formula, symmetry, system, functional, result
FeCoNi(100) surface, Imm2, 6.0 Å film, LDA, average nearest-neighbor distance 2.335 Å; slab thickness between the outermost nuclei 4.677 Å; smallest interatomic separation 2.288 Å
YNbPd, -, "(110)-cut slab, about 9 Å thick, with Au for the outermost Pd", PBEsol, average nearest-neighbor distance 2.732 Å; separation of the outermost nuclei along the surface normal 7.658 Å; first-neighbor distance from a substitutional site to the film's host atoms 2.732 Å
B19 MoIr(001) surface, -, 19.2 Å film, r2SCAN, average nearest-neighbor distance 2.706 Å; slab thickness between the outermost nuclei 17.43 Å; smallest interatomic separation 2.683 Å
WGeSi(110) surface, I4mm, 11.5 Å film, PBEsol, average nearest-neighbor distance 2.555 Å; slab thickness between the outermost nuclei 9.557 Å; smallest interatomic separation 2.484 Å